DFT results

r2SCAN run on Y3CuGa3Sn2 (space group P-62m) finished: unscreened free-electron (Drude) plasma energy = 3.74 eV, minimum unscreened plasma energy over polarizations = 3.64 eV, lowest plasmon energy ħω_pl = 13.97 eV, solar energy absorption of an opaque layer = 42 %, luminous transmittance T_lum for a 10 nm thin film = 15 %, spectral width of the indefinite-permittivity range = 0.00 eV
r2SCAN run on ScZrRu (space group C2/m) finished: unscreened free-electron (Drude) plasma energy = 3.61 eV, minimum unscreened plasma energy over polarizations = 3.27 eV, lowest plasmon energy ħω_pl = 12.94 eV, solar energy absorption of an opaque layer = 41 %, luminous transmittance T_lum for a 10 nm thin film = 23 %, spectral width of the indefinite-permittivity range = 0.00 eV
r2SCAN run on ScMoNi6 (space group Pmm2) finished: unscreened free-electron (Drude) plasma energy = 3.08 eV, minimum unscreened plasma energy over polarizations = 2.94 eV, lowest plasmon energy ħω_pl = 9.76 eV, negative of the ratio of the real to the imaginary part of the permittivity at 633 nm = 0.11, solar energy absorption of an opaque layer = 37 %, luminous transmittance T_lum for a 10 nm thin film = 15 %
r2SCAN run on Sr2PdAg3Sn4 (space group P-4m2) finished: unscreened free-electron (Drude) plasma energy = 5.12 eV, minimum unscreened plasma energy over polarizations = 3.39 eV, lowest plasmon energy ħω_pl = 11.33 eV, negative of the ratio of the real to the imaginary part of the permittivity at 633 nm = 1.1, solar energy absorption of an opaque layer = 35 %, luminous transmittance T_lum for a 10 nm thin film = 52 %
r2SCAN run on NbCo2B2 (space group P21/m) finished: unscreened free-electron (Drude) plasma energy = 3.12 eV, minimum unscreened plasma energy over polarizations = 2.65 eV, lowest plasmon energy ħω_pl = 21.68 eV, solar energy absorption of an opaque layer = 42 %, luminous transmittance T_lum for a 10 nm thin film = 19 %, spectral width of the indefinite-permittivity range = 0.00 eV
r2SCAN run on PdPtCuGa (space group F-43m) finished: unscreened free-electron (Drude) plasma energy = 6.96 eV, lowest plasmon energy ħω_pl = 16.20 eV, negative of the ratio of the real to the imaginary part of the permittivity at 633 nm = 0.52, solar energy absorption of an opaque layer = 33 %, luminous transmittance T_lum for a 10 nm thin film = 36 %, mean ε2 over 800–2500 nm (interband only, no Drude term) = 20
r2SCAN run on CaZnIn4 (space group Cmcm) finished: unscreened free-electron (Drude) plasma energy = 5.30 eV, minimum unscreened plasma energy over polarizations = 5.07 eV, lowest plasmon energy ħω_pl = 11.33 eV, negative of the ratio of the real to the imaginary part of the permittivity at 633 nm = 0.83, solar energy absorption of an opaque layer = 23 %, luminous transmittance T_lum for a 10 nm thin film = 15 %
r2SCAN run on MgZr2Sn (space group P4/mmm) finished: unscreened free-electron (Drude) plasma energy = 4.68 eV, minimum unscreened plasma energy over polarizations = 4.04 eV, lowest plasmon energy ħω_pl = 15.53 eV, solar energy absorption of an opaque layer = 45 %, luminous transmittance T_lum for a 10 nm thin film = 28 %, spectral width of the indefinite-permittivity range = 0.00 eV
r2SCAN run on Mg2NiSn2 (space group C2/m) finished: unscreened free-electron (Drude) plasma energy = 3.98 eV, minimum unscreened plasma energy over polarizations = 3.46 eV, lowest plasmon energy ħω_pl = 13.82 eV, solar energy absorption of an opaque layer = 42 %, luminous transmittance T_lum for a 10 nm thin film = 16 %, spectral width of the indefinite-permittivity range = 0.00 eV
r2SCAN run on ZrNbC2 (space group R-3m) finished: unscreened free-electron (Drude) plasma energy = 5.69 eV, minimum unscreened plasma energy over polarizations = 5.57 eV, lowest plasmon energy ħω_pl = 17.10 eV, solar energy absorption of an opaque layer = 48 %, luminous transmittance T_lum for a 10 nm thin film = 49 %, spectral width of the indefinite-permittivity range = 0.00 eV
r2SCAN run on CaNi12P6 (space group R-3m) finished: unscreened free-electron (Drude) plasma energy = 2.16 eV, lowest plasmon energy ħω_pl = 19.75 eV, solar energy absorption of an opaque layer = 47 %, luminous transmittance T_lum for a 10 nm thin film = 35 %, spectral width of the indefinite-permittivity range = 0.00 eV, mean ε2 over 800–2500 nm (interband only, no Drude term) = 38
r²SCAN+rVV10 run on NiRhTe4 (space group P2/m) finished: unscreened free-electron (Drude) plasma energy = 4.01 eV, minimum unscreened plasma energy over polarizations = 3.07 eV, lowest plasmon energy ħω_pl = 18.73 eV, negative of the ratio of the real to the imaginary part of the permittivity at 633 nm = 0.23, solar energy absorption of an opaque layer = 39 %, luminous transmittance T_lum for a 10 nm thin film = 22 %